Relaxed structures from a DFT study of these cases:
- H2 adsorbed on β-Si3N4(0001) with 6.0 OH and 6.0 NH per nm², carrying the product of O-H* + Ru(dmpd)2 → O-Ru(dmpd)* + Hdmpd
- the reaction Ru(dmpd)* + H2 → RuH* + Hdmpd on β-Si3N4(0001) with 6.0 OH and 6.0 NH per nm², carrying the product of O-H* + Ru(dmpd)2 → O-Ru(dmpd)* + Hdmpd
- the reaction Ru(dmpd)* + H2 → RuH(dmpd)* + H* (with that H on an atom that held the fragment) on β-Si3N4(0001) with 6.0 OH and 6.0 NH per nm², carrying the product of O-H* + Ru(dmpd)2 → O-Ru(dmpd)* + Hdmpd

They can include metastable forms and reference structures, such as a clean host or a free molecule. Learned potentials proposed many of the starting structures, and made any amorphous part.

A slab (C7H48N60O9RuSi45), relaxed in r2SCAN+rVV10 with the first 60 atoms held:
170
Lattice="13.1581 0 0 -6.5791 11.3953 0 0 0 27.5" pbc="T T F"
H 10.907 0.976 6
H 6.859 1.361 6
H 1.971 1.461 6
H 4.328 4.775 6
H 0.28 5.159 6
H 8.55 5.26 6
H -2.251 8.573 6
H 6.859 8.958 6
H 1.971 9.058 6
H 4.546 1.866 6.36
H -0.657 2.727 6.36
H 9.268 3.005 6.359
H -2.033 5.664 6.36
H 5.922 6.525 6.36
H 2.69 6.803 6.359
H 4.546 9.463 6.36
H -0.657 10.323 6.36
H -3.89 10.602 6.359
N 8.772 0 7.197
Si 10.487 0.212 7.197
Si 7.731 1.378 7.197
Si 1.52 2.207 7.197
N -0.203 2.392 7.197
N 4.609 2.426 7.197
N 8.752 2.779 7.197
N 2.193 3.798 7.197
Si 3.908 4.011 7.197
Si 1.152 5.177 7.197
Si 8.099 6.006 7.197
N -1.97 6.225 7.197
N 6.376 6.19 7.197
N 2.173 6.577 7.197
N -4.386 7.597 7.197
Si -2.672 7.809 7.197
Si 7.731 8.975 7.197
Si 1.52 9.804 7.197
N -0.203 9.989 7.197
N 4.609 10.023 7.197
N -4.406 10.375 7.197
N 4.386 0 8.649
N 10.985 1.02 8.649
N 1.97 1.372 8.649
N 6.782 1.406 8.649
Si 5.059 1.591 8.649
Si -1.152 2.42 8.649
Si 9.251 3.586 8.649
N -2.193 3.798 8.649
N 4.406 4.818 8.649
N 0.203 5.205 8.649
N 8.549 5.171 8.649
Si -1.52 5.39 8.649
Si 5.427 6.218 8.649
Si 2.672 7.384 8.649
N 4.386 7.597 8.649
N -2.173 8.617 8.649
N 1.97 8.969 8.649
N 6.782 9.003 8.649
Si 5.059 9.188 8.649
Si -1.152 10.017 8.649
Si -3.908 11.183 8.649
Si 10.489 0.2 10.097
Si 7.739 1.389 10.096
Si 1.502 2.206 10.102
N -0.221 2.392 10.1
N 4.607 2.409 10.096
N 8.763 2.791 10.097
N 2.189 3.797 10.144
Si 3.91 3.999 10.1
Si 1.161 5.193 10.097
Si 8.091 6.008 10.095
N -1.956 6.21 10.099
N 6.363 6.193 10.102
N 2.182 6.592 10.098
N -4.381 7.598 10.112
Si -2.663 7.796 10.096
Si 7.737 8.981 10.101
Si 1.504 9.804 10.102
N -0.223 9.994 10.1
N 4.617 10.01 10.101
N -4.403 10.392 10.102
N 2.189 11.393 10.117
N 10.964 1.015 11.542
N 6.793 1.43 11.544
N 4.391 4.804 11.547
N 8.568 5.186 11.535
N -2.162 8.589 11.549
N 1.944 1.383 11.562
Si 5.072 1.582 11.554
Si -1.171 2.398 11.559
Si 9.25 3.604 11.555
N 0.225 5.221 11.551
Si -1.501 5.381 11.558
Si 5.416 6.207 11.567
Si 2.671 7.409 11.56
N 4.384 7.597 11.638
N 1.938 8.972 11.555
N 6.799 8.987 11.553
Si 5.078 9.184 11.569
Si -1.163 10.002 11.565
Si -3.922 11.195 11.567
N -2.188 3.796 11.661
N -2.201 11.39 11.666
N 4.592 10.081 12.929
Si 10.467 0.221 13.014
Si 7.728 1.364 13.009
Si 1.524 2.204 13.037
N -0.17 2.424 12.965
N 4.549 2.442 12.952
N 8.753 2.742 12.965
Si 3.924 4.041 13.025
Si 1.145 5.172 13.021
Si 8.101 5.995 13.005
N -2.014 6.236 12.97
N 6.415 6.161 12.95
N 2.19 6.526 12.963
Si -2.695 7.814 13.009
Si 7.712 8.928 13.024
Si 1.548 9.813 13.03
N -0.165 10.021 12.968
N -4.419 10.311 12.967
N 8.766 0.008 13.146
N 8.77 7.575 13.137
N 2.188 3.798 13.29
H 4.086 1.82 13.614
H 9.527 2.639 13.621
H -0.497 3.125 13.627
H -2.521 5.614 13.603
H 2.964 6.462 13.625
H -3.644 10.211 13.624
H -0.469 10.738 13.626
H 5.879 5.892 13.78
H 4.69 9.576 13.802
H -0.643 5.788 14.09
H 1.842 0.364 14.154
H 6.005 1.981 14.198
H 8.428 4.222 14.231
H -1.32 9.009 14.216
O 10.913 1.091 14.326
O 2.024 1.312 14.312
O 6.735 1.347 14.308
H 11.844 1.355 14.284
O 4.375 4.877 14.329
O 0.107 5.184 14.279
O 8.61 5.173 14.323
H 1.852 8.04 14.282
O -2.232 8.684 14.312
O 2.011 8.992 14.356
O 6.769 9.009 14.36
H 6.74 8.205 14.884
Ru 3.078 4.151 15.705
H 4.338 7.09 15.688
H 4.252 7.832 15.701
H -0.369 3.507 16.016
H 0.365 1.905 16.283
H 0.811 5.504 16.487
H 4.713 1.316 16.561
H 5.938 2.599 16.607
C 0.202 2.894 16.713
C 1.635 4.995 16.977
H 2.501 1.704 17.137
C 5.073 2.181 17.122
C 1.496 3.575 17.064
H 5.354 4.848 17.05
C 2.639 2.771 17.29
C 4.005 3.22 17.313
C 4.324 4.614 17.314
H -0.406 2.777 17.615
H 2.096 5.572 17.768
H 3.894 5.306 18.027
H 5.421 1.825 18.097

A slab (C7H46N60O9RuSi45), relaxed in r2SCAN+rVV10 with the first 60 atoms held:
168
Lattice="13.1581 0 0 -6.5791 11.3953 0 0 0 27.5" pbc="T T F"
H 10.907 0.976 6
H 6.859 1.361 6
H 1.971 1.461 6
H 4.328 4.775 6
H 0.28 5.159 6
H 8.55 5.26 6
H -2.251 8.573 6
H 6.859 8.958 6
H 1.971 9.058 6
H 4.546 1.866 6.36
H -0.657 2.727 6.36
H 9.268 3.005 6.359
H -2.033 5.664 6.36
H 5.922 6.525 6.36
H 2.69 6.803 6.359
H 4.546 9.463 6.36
H -0.657 10.323 6.36
H -3.89 10.602 6.359
N 8.772 0 7.197
Si 10.487 0.212 7.197
Si 7.731 1.378 7.197
Si 1.52 2.207 7.197
N -0.203 2.392 7.197
N 4.609 2.426 7.197
N 8.752 2.779 7.197
N 2.193 3.798 7.197
Si 3.908 4.011 7.197
Si 1.152 5.177 7.197
Si 8.099 6.006 7.197
N -1.97 6.225 7.197
N 6.376 6.19 7.197
N 2.173 6.577 7.197
N -4.386 7.597 7.197
Si -2.672 7.809 7.197
Si 7.731 8.975 7.197
Si 1.52 9.804 7.197
N -0.203 9.989 7.197
N 4.609 10.023 7.197
N -4.406 10.375 7.197
N 4.386 0 8.649
N 10.985 1.02 8.649
N 1.97 1.372 8.649
N 6.782 1.406 8.649
Si 5.059 1.591 8.649
Si -1.152 2.42 8.649
Si 9.251 3.586 8.649
N -2.193 3.798 8.649
N 4.406 4.818 8.649
N 0.203 5.205 8.649
N 8.549 5.171 8.649
Si -1.52 5.39 8.649
Si 5.427 6.218 8.649
Si 2.672 7.384 8.649
N 4.386 7.597 8.649
N -2.173 8.617 8.649
N 1.97 8.969 8.649
N 6.782 9.003 8.649
Si 5.059 9.188 8.649
Si -1.152 10.017 8.649
Si -3.908 11.183 8.649
N 8.773 -0.001 10.121
Si 10.494 0.195 10.099
Si 7.741 1.391 10.097
Si 1.502 2.205 10.102
N -0.222 2.391 10.101
N 4.611 2.411 10.097
N 8.766 2.791 10.099
N 2.187 3.796 10.139
Si 3.908 3.998 10.099
Si 1.159 5.19 10.096
Si 8.089 6.01 10.098
N -1.961 6.21 10.098
N 6.361 6.193 10.102
N 2.18 6.59 10.096
N -4.385 7.602 10.116
Si -2.666 7.797 10.097
Si 7.736 8.988 10.103
Si 1.504 9.806 10.099
N -0.221 9.996 10.099
N 4.614 10.003 10.102
N -4.398 10.393 10.1
N 6.798 1.428 11.546
N 4.382 4.805 11.544
N 0.219 5.22 11.547
N 8.564 5.192 11.539
N -2.16 8.591 11.548
N 10.996 0.988 11.553
N 1.945 1.382 11.56
Si 5.077 1.59 11.559
Si -1.166 2.398 11.563
Si 9.245 3.61 11.559
Si -1.507 5.38 11.557
Si 5.416 6.197 11.569
Si 2.666 7.402 11.558
N 4.38 7.592 11.649
N 1.937 8.97 11.551
N 6.796 9.019 11.555
Si 5.077 9.174 11.568
Si -1.164 10.003 11.562
Si -3.913 11.198 11.564
N 4.386 0.002 11.662
N -2.19 3.792 11.661
N 6.422 6.152 12.936
Si 10.468 0.215 13.02
Si 7.732 1.362 13.011
Si 1.53 2.203 13.037
N -0.169 2.423 12.971
N 4.559 2.454 12.957
N 8.757 2.734 12.962
Si 3.924 4.052 13.032
Si 1.138 5.167 13.017
Si 8.103 6.009 13.015
N -2.02 6.236 12.967
N 2.18 6.526 12.964
Si -2.697 7.818 13.012
Si 7.715 8.94 13.033
Si 1.535 9.812 13.019
N -0.169 10.019 12.971
N 4.562 10.035 12.97
N -4.393 10.313 12.961
N 8.769 0 13.149
N 8.77 7.589 13.142
N 2.184 3.799 13.278
H 4.102 1.834 13.625
H 9.523 2.653 13.631
H -0.482 3.141 13.623
H -2.528 5.617 13.601
H 2.966 6.428 13.609
H 4.125 9.41 13.646
H -3.616 10.206 13.613
H -0.472 10.737 13.628
H 5.902 6.123 13.811
H 1.884 0.358 14.135
H -0.651 5.78 14.091
H 11.844 1.396 14.248
H 6.023 1.981 14.222
H 1.878 8.028 14.247
H -1.309 8.999 14.222
O 10.928 1.085 14.324
O 2.035 1.31 14.306
O 6.743 1.335 14.312
H 8.418 4.242 14.261
O 4.346 4.91 14.328
O 0.097 5.172 14.273
O 8.637 5.185 14.322
O -2.224 8.683 14.314
O 2.051 8.98 14.324
H 6.04 9.592 14.278
O 6.782 8.975 14.361
Ru 3.055 4.183 15.706
H -0.37 3.454 16.029
H 0.408 1.87 16.28
H 0.754 5.477 16.509
H 4.778 1.401 16.56
H 5.967 2.718 16.621
C 0.22 2.85 16.719
H 5.312 4.949 17.033
C 1.594 4.986 16.991
H 2.554 1.722 17.138
C 5.11 2.273 17.127
C 1.494 3.565 17.073
C 2.661 2.792 17.293
C 4.013 3.283 17.314
C 4.293 4.685 17.306
H -0.383 2.71 17.621
H 2.046 5.572 17.78
H 3.848 5.367 18.02
H 5.46 1.921 18.103

A slab (C7H46N60O9RuSi45), relaxed in r2SCAN+rVV10 with the first 60 atoms held:
168
Lattice="13.1581 0 0 -6.5791 11.3953 0 0 0 27.5" pbc="T T F"
H 10.907 0.976 6
H 6.859 1.361 6
H 1.971 1.461 6
H 4.328 4.775 6
H 0.28 5.159 6
H 8.55 5.26 6
H -2.251 8.573 6
H 6.859 8.958 6
H 1.971 9.058 6
H 4.546 1.866 6.36
H -0.657 2.727 6.36
H 9.268 3.005 6.359
H -2.033 5.664 6.36
H 5.922 6.525 6.36
H 2.69 6.803 6.359
H 4.546 9.463 6.36
H -0.657 10.323 6.36
H -3.89 10.602 6.359
N 8.772 0 7.197
Si 10.487 0.212 7.197
Si 7.731 1.378 7.197
Si 1.52 2.207 7.197
N -0.203 2.392 7.197
N 4.609 2.426 7.197
N 8.752 2.779 7.197
N 2.193 3.798 7.197
Si 3.908 4.011 7.197
Si 1.152 5.177 7.197
Si 8.099 6.006 7.197
N -1.97 6.225 7.197
N 6.376 6.19 7.197
N 2.173 6.577 7.197
N -4.386 7.597 7.197
Si -2.672 7.809 7.197
Si 7.731 8.975 7.197
Si 1.52 9.804 7.197
N -0.203 9.989 7.197
N 4.609 10.023 7.197
N -4.406 10.375 7.197
N 4.386 0 8.649
N 10.985 1.02 8.649
N 1.97 1.372 8.649
N 6.782 1.406 8.649
Si 5.059 1.591 8.649
Si -1.152 2.42 8.649
Si 9.251 3.586 8.649
N -2.193 3.798 8.649
N 4.406 4.818 8.649
N 0.203 5.205 8.649
N 8.549 5.171 8.649
Si -1.52 5.39 8.649
Si 5.427 6.218 8.649
Si 2.672 7.384 8.649
N 4.386 7.597 8.649
N -2.173 8.617 8.649
N 1.97 8.969 8.649
N 6.782 9.003 8.649
Si 5.059 9.188 8.649
Si -1.152 10.017 8.649
Si -3.908 11.183 8.649
Si 10.495 0.196 10.102
Si 7.74 1.385 10.096
Si 1.499 2.206 10.102
N -0.224 2.392 10.103
N 4.612 2.411 10.097
N 8.76 2.792 10.099
N 2.187 3.795 10.14
Si 3.908 3.997 10.099
Si 1.16 5.19 10.095
Si 8.094 6.012 10.099
N -1.96 6.213 10.095
N 6.364 6.191 10.104
N 2.181 6.588 10.095
N -4.386 7.605 10.117
Si -2.667 7.799 10.095
Si 7.734 8.991 10.103
Si 1.505 9.805 10.099
N -0.221 9.992 10.099
N 4.614 10.003 10.101
N -4.401 10.395 10.101
N 2.196 11.393 10.12
N 6.792 1.393 11.537
N 4.381 4.807 11.543
N 0.22 5.221 11.545
N 8.585 5.204 11.545
Si -1.506 5.379 11.549
N -2.164 8.595 11.546
N 10.993 0.99 11.556
N 1.944 1.386 11.562
Si 5.08 1.586 11.556
Si -1.173 2.4 11.566
Si 9.24 3.604 11.562
Si 5.416 6.198 11.568
Si 2.665 7.402 11.556
N 4.38 7.592 11.649
N 1.934 8.967 11.55
N 6.792 9.019 11.555
Si 5.07 9.178 11.569
Si -1.164 10.007 11.562
Si -3.916 11.202 11.564
N 4.382 0.001 11.663
N -2.192 3.796 11.657
N 8.71 2.738 12.925
N 6.421 6.145 12.94
Si 10.459 0.229 13.031
Si 7.727 1.361 13.008
Si 1.528 2.205 13.038
N -0.169 2.426 12.97
N 4.56 2.454 12.951
Si 3.925 4.048 13.028
Si 1.137 5.167 13.016
Si 8.101 6.009 13.002
N -2.018 6.243 12.959
N 2.18 6.525 12.962
Si -2.7 7.823 13.003
Si 7.708 8.949 13.031
Si 1.533 9.809 13.02
N -0.176 10.009 12.976
N 4.554 10.04 12.966
N -4.398 10.319 12.962
N 8.763 7.597 13.146
N 2.182 11.39 13.15
N 2.186 3.801 13.289
H 4.12 1.833 13.628
H -0.495 3.129 13.631
H -2.521 5.609 13.579
H 2.967 6.427 13.606
H 4.114 9.416 13.642
H -3.619 10.209 13.611
H -0.471 10.739 13.625
H 9.148 3.021 13.793
H 5.888 6.047 13.803
H 1.882 0.363 14.136
H -0.652 5.789 14.073
H 6.052 2.005 14.246
H 1.876 8.019 14.236
H -1.317 9.001 14.215
O 10.942 1.054 14.35
O 2.034 1.314 14.309
O 6.743 1.328 14.315
H 11.856 1.367 14.269
O 4.353 4.909 14.323
O 0.092 5.179 14.269
O 8.653 5.159 14.31
O -2.228 8.674 14.316
O 2.045 8.971 14.324
H 6.027 9.586 14.273
O 6.779 8.981 14.363
H 8.68 5.69 15.113
Ru 3.052 4.204 15.7
H -0.342 3.376 16.017
H 0.476 1.82 16.302
H 0.711 5.439 16.49
H 4.868 1.486 16.612
H 6.004 2.848 16.623
C 0.258 2.802 16.724
C 1.564 4.979 16.977
H 5.282 5.061 17.017
C 1.509 3.558 17.073
H 2.628 1.75 17.161
C 5.169 2.386 17.151
C 2.7 2.825 17.302
C 4.037 3.359 17.32
C 4.271 4.769 17.295
H -0.35 2.661 17.623
H 1.998 5.587 17.761
H 3.804 5.448 17.997
H 5.539 2.078 18.134

A slab (C7H48N60O9RuSi45), relaxed in r2SCAN+rVV10 with the first 60 atoms held:
170
Lattice="13.1581 0 0 -6.5791 11.3953 0 0 0 27.5" pbc="T T F"
H 10.907 0.976 6
H 6.859 1.361 6
H 1.971 1.461 6
H 4.328 4.775 6
H 0.28 5.159 6
H 8.55 5.26 6
H -2.251 8.573 6
H 6.859 8.958 6
H 1.971 9.058 6
H 4.546 1.866 6.36
H -0.657 2.727 6.36
H 9.268 3.005 6.359
H -2.033 5.664 6.36
H 5.922 6.525 6.36
H 2.69 6.803 6.359
H 4.546 9.463 6.36
H -0.657 10.323 6.36
H -3.89 10.602 6.359
N 8.772 0 7.197
Si 10.487 0.212 7.197
Si 7.731 1.378 7.197
Si 1.52 2.207 7.197
N -0.203 2.392 7.197
N 4.609 2.426 7.197
N 8.752 2.779 7.197
N 2.193 3.798 7.197
Si 3.908 4.011 7.197
Si 1.152 5.177 7.197
Si 8.099 6.006 7.197
N -1.97 6.225 7.197
N 6.376 6.19 7.197
N 2.173 6.577 7.197
N -4.386 7.597 7.197
Si -2.672 7.809 7.197
Si 7.731 8.975 7.197
Si 1.52 9.804 7.197
N -0.203 9.989 7.197
N 4.609 10.023 7.197
N -4.406 10.375 7.197
N 4.386 0 8.649
N 10.985 1.02 8.649
N 1.97 1.372 8.649
N 6.782 1.406 8.649
Si 5.059 1.591 8.649
Si -1.152 2.42 8.649
Si 9.251 3.586 8.649
N -2.193 3.798 8.649
N 4.406 4.818 8.649
N 0.203 5.205 8.649
N 8.549 5.171 8.649
Si -1.52 5.39 8.649
Si 5.427 6.218 8.649
Si 2.672 7.384 8.649
N 4.386 7.597 8.649
N -2.173 8.617 8.649
N 1.97 8.969 8.649
N 6.782 9.003 8.649
Si 5.059 9.188 8.649
Si -1.152 10.017 8.649
Si -3.908 11.183 8.649
N 8.772 -0.001 10.124
Si 10.493 0.202 10.103
Si 7.741 1.391 10.097
Si 1.501 2.21 10.099
N -0.223 2.398 10.102
N 4.604 2.406 10.09
N 8.762 2.794 10.1
N 2.194 3.801 10.131
Si 3.915 3.998 10.102
Si 1.161 5.192 10.102
Si 8.089 6.012 10.099
N -1.957 6.209 10.101
N 6.359 6.195 10.103
N 2.192 6.59 10.104
N -4.387 7.602 10.11
Si -2.666 7.793 10.096
Si 7.736 8.987 10.096
Si 1.506 9.806 10.1
N -0.22 9.986 10.099
N 4.609 10.006 10.098
N -4.403 10.389 10.096
N 6.785 1.405 11.535
Si 5.069 1.548 11.523
N 8.536 5.194 11.549
N -2.161 8.578 11.55
N 6.792 9.031 11.546
N 10.989 0.999 11.555
N 1.939 1.376 11.551
Si -1.174 2.411 11.566
Si 9.242 3.614 11.564
N 4.437 4.777 11.568
N 0.232 5.234 11.563
Si -1.496 5.389 11.57
Si 5.424 6.205 11.57
Si 2.671 7.408 11.567
N 1.938 8.974 11.559
Si 5.071 9.195 11.566
Si -1.167 9.985 11.558
Si -3.925 11.196 11.558
N -2.204 11.368 11.636
N -2.191 3.809 11.651
N 4.392 7.598 11.667
N 4.519 2.363 12.933
N 8.739 2.73 12.92
Si 10.445 0.25 13.032
Si 7.715 1.391 13.013
Si 1.531 2.218 13.018
N -0.165 2.437 12.963
Si 3.924 3.968 13.019
Si 1.172 5.153 13.026
Si 8.128 6.007 13.031
N -2.013 6.24 12.98
N 6.41 6.211 12.995
N 2.207 6.523 12.974
Si -2.697 7.814 13.016
Si 7.726 8.96 13.009
Si 1.525 9.824 13.025
N -0.18 10.014 12.972
N 4.537 10.056 12.959
N -4.408 10.338 12.974
N 8.764 7.607 13.112
N 8.741 0.015 13.174
N 2.221 3.793 13.175
H 4.003 1.751 13.567
H -0.491 3.121 13.645
H -2.467 5.615 13.648
H 2.967 6.474 13.65
H 6.132 6.964 13.629
H 4.095 9.433 13.634
H -3.628 10.227 13.623
H -0.5 10.721 13.634
H 9.18 3.018 13.785
H 5.838 1.925 13.921
H 5.413 5.176 14.071
H 1.855 0.415 14.208
H 6.018 9.563 14.246
O 2.035 1.366 14.318
H 11.852 1.359 14.295
O 6.655 1.469 14.263
O 4.582 4.707 14.335
O 0.197 5.129 14.333
O 8.702 5.199 14.309
H -0.542 5.755 14.252
H 1.834 8.042 14.265
O -2.255 8.692 14.321
O 6.738 8.915 14.308
H -1.334 8.993 14.268
O 2.038 8.988 14.332
O 10.933 1.062 14.353
H 8.031 4.7 14.867
H 7.047 4.132 15.626
Ru 5.699 3.208 15.931
H -1.877 11.221 15.908
H 2.076 3.369 16.121
H 2.753 5.006 16.196
H -0.127 11.194 16.238
C 5.474 0.04 16.654
C 2.637 4.069 16.741
H 3.31 1.528 16.765
C 5.428 1.469 17.126
C 4.158 2.116 17.105
H 7.553 1.625 17.206
C 3.974 3.524 17.157
H 4.848 5.468 17.222
C 6.643 2.165 17.457
C 5.054 4.427 17.466
H -1.277 10.768 17.505
H 2.045 4.289 17.635
H 6.735 2.748 18.367
H 5.649 4.32 18.367

A slab (C7H48N60O9RuSi45), relaxed in r2SCAN+rVV10 with the first 60 atoms held:
170
Lattice="13.1581 0 0 -6.5791 11.3953 0 0 0 27.5" pbc="T T F"
H 10.907 0.976 6
H 6.859 1.361 6
H 1.971 1.461 6
H 4.328 4.775 6
H 0.28 5.159 6
H 8.55 5.26 6
H -2.251 8.573 6
H 6.859 8.958 6
H 1.971 9.058 6
H 4.546 1.866 6.36
H -0.657 2.727 6.36
H 9.268 3.005 6.359
H -2.033 5.664 6.36
H 5.922 6.525 6.36
H 2.69 6.803 6.359
H 4.546 9.463 6.36
H -0.657 10.323 6.36
H -3.89 10.602 6.359
N 8.772 0 7.197
Si 10.487 0.212 7.197
Si 7.731 1.378 7.197
Si 1.52 2.207 7.197
N -0.203 2.392 7.197
N 4.609 2.426 7.197
N 8.752 2.779 7.197
N 2.193 3.798 7.197
Si 3.908 4.011 7.197
Si 1.152 5.177 7.197
Si 8.099 6.006 7.197
N -1.97 6.225 7.197
N 6.376 6.19 7.197
N 2.173 6.577 7.197
N -4.386 7.597 7.197
Si -2.672 7.809 7.197
Si 7.731 8.975 7.197
Si 1.52 9.804 7.197
N -0.203 9.989 7.197
N 4.609 10.023 7.197
N -4.406 10.375 7.197
N 4.386 0 8.649
N 10.985 1.02 8.649
N 1.97 1.372 8.649
N 6.782 1.406 8.649
Si 5.059 1.591 8.649
Si -1.152 2.42 8.649
Si 9.251 3.586 8.649
N -2.193 3.798 8.649
N 4.406 4.818 8.649
N 0.203 5.205 8.649
N 8.549 5.171 8.649
Si -1.52 5.39 8.649
Si 5.427 6.218 8.649
Si 2.672 7.384 8.649
N 4.386 7.597 8.649
N -2.173 8.617 8.649
N 1.97 8.969 8.649
N 6.782 9.003 8.649
Si 5.059 9.188 8.649
Si -1.152 10.017 8.649
Si -3.908 11.183 8.649
N 8.773 -0.001 10.121
Si 10.494 0.195 10.099
Si 7.741 1.391 10.097
Si 1.502 2.205 10.102
N -0.222 2.391 10.101
N 4.611 2.411 10.096
N 8.766 2.791 10.099
N 2.187 3.796 10.139
Si 3.908 3.998 10.099
Si 1.159 5.19 10.097
Si 8.089 6.01 10.098
N -1.96 6.21 10.098
N 6.361 6.192 10.102
N 2.18 6.59 10.097
N -4.385 7.602 10.115
Si -2.666 7.797 10.097
Si 7.736 8.988 10.103
Si 1.505 9.806 10.099
N -0.221 9.996 10.099
N 4.614 10.003 10.102
N -4.399 10.393 10.1
N 6.798 1.428 11.545
N 4.383 4.805 11.544
N 0.221 5.22 11.549
N 8.564 5.192 11.54
N -2.16 8.591 11.548
N 10.996 0.988 11.553
N 1.944 1.382 11.56
Si 5.077 1.589 11.557
Si -1.167 2.398 11.563
Si 9.245 3.611 11.559
Si -1.506 5.381 11.557
Si 5.416 6.197 11.569
Si 2.666 7.402 11.559
N 4.38 7.592 11.649
N 1.937 8.97 11.551
N 6.796 9.019 11.555
Si 5.077 9.174 11.568
Si -1.166 10.003 11.561
Si -3.914 11.198 11.564
N 4.385 0.002 11.66
N -2.19 3.793 11.662
N 6.422 6.155 12.936
Si 10.467 0.215 13.019
Si 7.731 1.363 13.01
Si 1.529 2.203 13.037
N -0.17 2.423 12.971
N 4.557 2.45 12.954
N 8.757 2.735 12.962
Si 3.926 4.049 13.031
Si 1.14 5.168 13.02
Si 8.104 6.01 13.015
N -2.018 6.239 12.968
N 2.181 6.527 12.965
Si -2.696 7.819 13.012
Si 7.716 8.94 13.033
Si 1.533 9.813 13.018
N -0.172 10.018 12.97
N 4.562 10.035 12.971
N -4.394 10.314 12.961
N 8.767 0.001 13.147
N 8.771 7.59 13.142
N 2.185 3.797 13.281
H 4.1 1.83 13.622
H 9.521 2.653 13.631
H -0.483 3.142 13.623
H -2.525 5.62 13.603
H 2.964 6.438 13.617
H 4.123 9.408 13.645
H -3.616 10.207 13.613
H -0.475 10.736 13.628
H 5.905 6.141 13.812
H 1.881 0.358 14.137
H -0.65 5.781 14.092
H 11.843 1.395 14.249
H 6.022 1.982 14.221
H -1.31 8.999 14.223
O 10.926 1.084 14.324
O 2.032 1.31 14.308
O 6.743 1.337 14.311
H 8.418 4.243 14.262
O 4.354 4.897 14.33
O 0.098 5.173 14.274
O 8.638 5.186 14.322
H 1.883 8.038 14.267
O -2.224 8.684 14.314
O 2.047 8.992 14.329
H 6.038 9.587 14.277
O 6.784 8.976 14.362
Ru 3.071 4.155 15.707
H 4.124 7.065 15.797
H 4.073 7.808 15.832
H -0.364 3.466 16.033
H 0.398 1.876 16.297
H 0.784 5.479 16.493
H 4.76 1.354 16.592
H 5.964 2.657 16.641
C 0.22 2.861 16.728
H 5.336 4.9 17.034
C 1.618 4.985 16.981
C 5.101 2.228 17.149
C 1.502 3.565 17.076
H 2.537 1.709 17.162
C 2.658 2.779 17.306
C 4.015 3.252 17.324
C 4.313 4.651 17.307
H -0.385 2.734 17.631
H 2.076 5.575 17.764
H 3.876 5.344 18.015
H 5.444 1.885 18.131
